First-principles data

Compound, Space group, Case, Theory, Result
monoclinic TiSn₂Se₄Te₂, C2/m, at 1.5 GPa, HSE06+D3(BJ), calculated band gap Eg 0.00 eV
monoclinic Zn₃CdSe₂Te₂, Cm, +1.2% biaxial strain in the (001) plane, Stillinger-Weber (force field), softest optical mode frequency at q = 0 (negative if unstable) 71.15 cm^-1